Simulation summary

Q: What does ωB97X-D3(BJ) give for the transition state of the gas-phase protolysis Ru(CH2CHCH2)2(cod) + N2H4 → Ru(CH2CHCH2)(NH2NH)(cod) + CH3CHCH2 (singlet path; cod: 1,5-cyclooctadiene)?
A: The distance between the Ru and C atoms of the bond being broken is 2.45 Å, the Mayer bond order (MBO) of the Ru–C bond being broken is 0.63, the distance between the H and N atoms of the bond being broken is 1.42 Å, the Mayer bond order (MBO) of the H–N bond being broken is 0.32, the d(Ru–N) of the forming bond is 2.09 Å and the forming-bond Ru-N Mayer BO is 0.64.